1. GaAs (F-43m), Be on Ga's site at the As core of the perfect 60° dislocation, Burgers vector 1/2⟨110⟩, line along ⟨110⟩, glide plane (111), core structure: glide set, with a 5/7 ring and a single period, one defect per 16.0 Å of line: HSE06 on r2SCAN geometries (remark: not checked against measurements; includes the potential of a charged line, which depends on the cell) transition level above the bulk valence band (+1/-1, at the core) 0.60 eV